First-principles data

Formula; Symmetry; Case; Functional; Remark; Result
Ir₇Zr; #225; -; rVV10; -; volume 15.5 A^3/atom
InTi₃B₄; #47; -; r2SCAN; -; "EPC constant λ 0.331; 300 K electron mean free path 6.801 nm"
MgSnO3; Amm2; -; rigid-ion Morse (force field); doubtful: it relaxed to a cell whose proportions differ from the given one's by over 8%; volume 16.8 A^3/atom
ordered Sn₀.₆Si₀.₄; #44; +1% uniaxial strain along [010]; HSE06; -; "E(ε) − E(0) 0.872 meV per atom; axial stress under uniaxial loading (tensile positive) 0.979 GPa"